{"compound": "SiO₂/Si(111) stack", "system": "O atom (bonded to 2 Si at 1.62 to 1.66 Å with an angle of 136°; 3.6 Å from the defect's centre; 0.5 Å into the amorphous SiO2 from the interface) at a Si dangling bond (backed by three Si, a centre of the Pb family) (charge 0; spin moment 1 μB; 1.1 Å into the Si from the interface) in a stack", "method": "DFT-HSE06", "remark": "one small model of the interface", "oxygen partial atomic charge (IAO scheme, ground state) [e]": -0.90}
{"compound": "the aqueous cleavage of the Si-O bond of Si(OH)F2-OSiH3 (a cluster model of SiO2) by OH⁻", "system": "6 further explicit waters, etchant at 1 mol/L, associative path", "method": "LC-ωPBE-D3(BJ)/SMD//B3LYP-D4", "remark": "this method missed its lab check; the change with temperature is unreliable", "log10(k_Eyring/s⁻¹) per bond at 80 °C with 1 mol/L etchant": 3.1}
{"compound": "aqueous conversion of [Zr(OH)₄(H₂O)₂] and C₆H₉N₃O₂ into [Zr(C₆H₈N₃O₂)(OH)₃(H₂O)] with elimination of 2 H₂O", "system": "ligand, in any protonation state: L-histidinate", "method": "ωB97M-V/SMD//B3LYP-D4 with 12 explicit outer waters", "remark": "not checked against measurements, and ωB97M-V/SMD's mean absolute error on binding constants is 2.5 log units", "logarithmic equilibrium constant log K at 25 °C": 4.0, "standard reaction Gibbs energy at 25 °C [kJ/mol]": -22.8}
{"compound": "parallel bilayer of Bi2Te3 sliding from AbCaB CaBcA to AbCaB AbCaB stacking", "system": "stacking written from the bottom layer up, anion sites capitalized", "method": "optB86b-vdW", "remark": "not checked against measurements", "lattice constant set equal to that of the freestanding monolayer [angstrom]": 4.367}
{"compound": "gallium(III) antimonide (GaSb)", "space_group": "F4̄3m", "system": "beryllium interstitial at the Ga-core 90-degree Shockley partial, Burgers vector 1/6⟨112⟩, line along ⟨110⟩, glide plane (111), core structure: glide set, with the double-period reconstruction, one defect per 17.3 Å of line", "method": "HSE06 on r2SCAN geometries", "remark": "the same calculation in r2SCAN missed its lab check in Si; the core shifts or is rebuilt, so it depends on the defects' spacing; an electronic state is unsure", "defect–dislocation binding energy for q = 0, positive for attraction [eV]": 0.61}
{"compound": "Si3N4", "space_group": "P31c", "system": "α-Si3N4-type structure, in shear on (0001) along [-12-10], other stresses relaxed", "method": "DFT-r2SCAN", "remark": "the indices depend on the axes' setting, which may be turned 180° about c from the usual one; on a k-mesh that may miss the band edges", "computed bandgap under a shear strain of 17.5% [eV]": 4.64, "computed bandgap under a shear strain of 21% [eV]": 4.35, "computed bandgap under a shear strain of 24.5% [eV]": 4.03, "computed bandgap under a shear strain of 28% [eV]": 3.71, "computed bandgap under a shear strain of 29.8% [eV]": 3.55, "computed bandgap under a shear strain of 30.6% [eV]": 3.49}
{"compound": "Ca-substituted rocksalt BaO (1 Ca_Ba per 16-f.u. cell)", "system": "R3m, relaxed at zero stress, pseudocubic axes a ≤ b ≤ c, monodomain, mechanically clamped response at 0 K", "method": "r2SCAN+rVV10 with PBEsol's Born charges and ε∞", "remark": "this method missed its lab check; a very soft mode makes the permittivity uncertain along one axis; the cell is polar, so this may be a frozen ferroelectric's response", "mean static relative permittivity": 94.8, "static relative permittivity along the a axis": 94.8, "total (electronic + ionic) dielectric constant along b": 94.8, "static k value in the c direction": 94.8}
{"compound": "near-surface N out-diffusion in Rh(110)", "system": "1.6 N atoms/nm², from the most stable subsurface site within 2.15 Å of the surface to the most stable surface site", "method": "rev-vdW-DF2", "remark": "not checked against measurements; not the effective barrier, as the route passes a lower minimum that would trap the atom", "energy of the saddle point relative to the starting site, without zero-point energy [eV]": 0.05}
{"compound": "Si0.5Ge0.5(100)-(2×1), with one Cl on each dimer atom", "system": "C atom (in C2H5; bonded to 3 H and C) of reacted GaEt3 (split into C4H10ClGa (with Cl from the slab, on Cl) and C2H5 (on Ge)), coverage 0.82 per nm²", "method": "PBEsol ΔSCF on r2SCAN+rVV10 geometries", "remark": "not checked against measurements; one random arrangement of the alloy; other products may be lower", "C 1s XPS chemical shift vs. C bonded to 3 H and one C in gaseous TEGa [eV]": -0.64}
{"compound": "N-vacancy defect near the interface between HfO₂ and GaN(0001)", "system": "d = 0.9 Å from interface 2 into GaN, (0001̄) N-face of GaN abutting HfO₂, NN: 3 Ga + 1 Hf", "method": "DFT-HSE06", "remark": "one site in one model; a metastable level; this method missed its lab check; includes rebonding", "vertical transition level relative to the valence band maximum of GaN, q = 0 → +1 [eV]": 1.66, "reorganization energy in the final charge state, q = 0 → +1 [eV]": 1.21, "total mass-weighted displacement, +1/0 [amu^½ Å]": 17.8}
{"compound": "an intermediate of the gas-phase protolysis PtCl2(CO)2 + CH3C(O)OH → Pt(CH3C(O)O)Cl(CO)2 + HCl", "system": "singlet, whose only reacting bonds are the old H-O and the new Pt-O", "method": "ωB97X-D3(BJ)", "r_Pt–Cl (bond cleaved in the reaction) [angstrom]": 3.01, "Mayer bond order of the Pt–Cl bond broken in the reaction": 0.23, "r_H–O (bond cleaved in the reaction) [angstrom]": 1.08, "Mayer bond order of the H–O bond broken in the reaction": 0.65, "separation of the platinum and oxygen atoms between which the reaction forms a bond [angstrom]": 2.05, "MBO of the Pt–O bond that forms in the reaction": 0.45}
{"compound": "a-In-Ga-O (cation ratio In:Ga = 1:5)", "system": "O atom (bonded to 3 Ga; 2.63 Å from the defect) at an O vacancy holding one H (charge +1; as H on metal; the missing O was bonded to 3 Ga; nearest metals Ga at 1.7 Å, Ga at 2.1 Å, Ga at 2.2 Å, Ga at 3.4 Å and Ga at 3.6 Å)", "method": "HSE06 on r2SCAN geometries", "remark": "such values missed their lab check; a learned potential made the glass; the structure isn't a minimum in HSE06", "¹⁷O quadrupolar coupling constant C_Q [MHz]": 5.90}
{"compound": "HfO2", "space_group": "Pca21", "system": "Si on Hf's site next to Zr on Hf's site, charge -1, C1 symmetry", "method": "HSE06 at r2SCAN's lattice", "average Si–O bond length over 3 bonds to the defect Si [angstrom]": 1.687}
{"compound": "Ta(NMe2)5 adsorbed on fluorinated rutile TiO2(110), with 5.2 terminal F and 5.2 bridging F per nm²", "system": "coverage 0.87 per nm², intact", "method": "r2SCAN+rVV10", "remark": "not checked against measurements; the gap nearly closes, so it's sensitive to the cell and method; depends on the slab's thickness; the surface is metastable, as it has a lower form; at best metastable, as a reacted form is lower in r2SCAN+rVV10", "adsorption energy, defined as E(adsorbate/surface) − E(surface) − E(free adsorbate) [eV]": -1.68}
{"compound": "baddeleyite (zirconium(IV) oxide)", "system": "Ge_Zr-N_O pair, charge +1, on the O site with 3 Zr at 2.05 to 2.16 Å, atom: N with 1 O at 1.49 Å, 1 Ge at 1.88 Å and 2 Zr at 2.26 to 2.44 Å, part of the defect", "method": "r2SCAN ΔSCF", "remark": "such values missed their lab check", "N 1s core-level shift with respect to N_O in the -1 charge state [eV]": 3.46, "N 1s BE shift due to initial-state effects, relative to the N-on-O defect at q = -1 [eV]": 3.15, "core-hole screening contribution to the N 1s binding-energy shift with respect to substitutional N_O with charge -1 [eV]": 0.31}
{"compound": "wurtzite aluminium nitride", "space_group": "P6₃mc", "system": "Be_Al-Y_Al pair, charge -1, atom: Be with 4 N at 1.74 to 2.03 Å, part of the defect", "method": "r2SCAN ΔSCF", "remark": "such values missed their lab check, which had only other elements; functionals differ on Be's initial-state shifts", "Be 1s BE shift due to initial-state effects, relative to the Be-on-Al defect at q = -1 [eV]": -0.10, "core-hole screening contribution to the Be 1s binding-energy shift with respect to substitutional Be_Al with charge -1 [eV]": 0.06}
{"compound": "Ir(111) (clean surface)", "system": "C atom (in C4H10AlO; bonded to 3 H and C; one of 2 alike) of the adsorbed product of the step AlMe2(OiPr) → AlMe(OiPr)* + Me*, coverage 0.98 × 10¹⁴ cm⁻²", "method": "PBEsol ΔSCF on r2SCAN+rVV10 geometries", "remark": "its lab check passed, but had no case like this; the product may have lower forms", "C 1s core-level binding energy relative to E_F (calibrated against one experimental peak) [eV]": 284.15}
{"compound": "V_O–H pair near the amorphous Al₂O₃/β-Ga₂O₃(2̄01) heterointerface", "system": "1.4 Å from interface 1 on the amorphous Al₂O₃ side", "method": "DFT-r2SCAN", "remark": "one site in one model; a lower structure may be missing; the passivant doesn't stay bonded at the defect; its depth differs with its charge; not checked against measurements", "binding energy (positive if bound) relative to a free H atom (Fermi level at the VBM of β-Ga2O3) [eV]": 5.24, "binding energy (positive if bound) relative to a free H atom (Fermi level at mid-gap of β-Ga2O3) [eV]": 3.73}
{"compound": "MoCl₅ adsorbed on Mo(321) with an Cl precoverage of 7.2 nm⁻²", "system": "slab area 1.11 × 10⁻¹⁴ cm² per cell", "method": "RPBE//rev-vdW-DF2", "remark": "the same calculation in rev-vdW-DF2 missed its lab check on clean surfaces; the layer rearranges into a higher form than its reference, and a lower one may exist; an adsorbed state may be short-lived; it may split as it lands", "ΔE_ads relative to the clean surface (positive = weaker adsorption) [eV]": 5.38}
{"compound": "regular C-C bond with added NH near the interface of SiO2 on the polar faces of 4H-SiC (model 4)", "system": "depth 1.1 Å in the 4H-SiC, SiO₂ on Si-face (0001), interface 1", "method": "DFT-HSE06", "remark": "one site in one model; a lower structure may be missing; the defect moves or rebonds away from this site; not checked against measurements", "binding energy with respect to a gas-phase NH radical, positive when bound, with charge q = 0 before and after [eV]": 3.37, "binding energy (positive if bound) relative to a free NH radical (Fermi level at mid-gap of 4H-SiC) [eV]": 3.37, "binding energy (positive if bound) relative to a free NH radical (Fermi level at the CBM of 4H-SiC) [eV]": 3.37}
{"compound": "amorphous In-Ga-Zn oxide (In:Ga:Zn = 1:3:6)", "system": "interstitial H (charge 0; as H on metal; nearest metals Zn at 1.8 Å, Zn at 2.4 Å, Ga at 2.7 Å, Ga at 2.8 Å and In at 3.3 Å)", "method": "DFT-HSE06", "remark": "not checked against measurements; a learned potential made the glass; the structure isn't a minimum in HSE06", "−U/2 with U = E(q+1) + E(q−1) − 2E(q), positive if this form is never stable, counting only the hydride at -1 [eV]": 2.26}
{"compound": "zinc-blende ZnTe", "system": "H_Te defect, 1E20 defects/cm3 of charge +1, H shifted off its lattice site (interstitial-like, adjacent vacancy), phonon scattering by carriers not included", "method": "HSE06 (partly with r2SCAN force constants) + T-matrix and Boltzmann transport", "remark": "the same calculation in r2SCAN missed its lab check on dopants that give free carriers", "avg. phonon-defect scattering rate (ΔM only, f = 0.5 THz) [ns⁻¹]": 0.083, "avg. phonon-defect scattering rate (ΔM only, f = 1 THz) [ns⁻¹]": 1.4, "avg. phonon-defect scattering rate (ΔM only, f = 1.5 THz) [ns⁻¹]": 9.3, "avg. phonon-defect scattering rate (ΔM only, f = 2 THz) [ns⁻¹]": 36}
{"compound": "bulk InSb (F-43m) in which 6.25% of the antimony sites are occupied by bismuth (impurity density 9.0×10²⁰ cm⁻³)", "system": "periodically arranged neutral impurities, cell dimensions from r2SCAN+rVV10 for the undoped crystal, no spin-orbit interaction", "method": "LAK on r2SCAN geometries", "remark": "not checked against measurements", "host-band free-carrier density normalised to the dopant density": 0.00}
{"compound": "entrance-channel complex of the gas-phase SiH₃N(CH₃)₂ + TiCl₄ → SiH₂ClN(CH₃)₂ + TiHCl₃ exchange reaction", "system": "total electron spin 0", "method": "ωB97M-V//ωB97X-D3(BJ)", "remark": "not checked against measurements", "H − H(separated reactants) at 298 K [kJ/mol]": -46.9}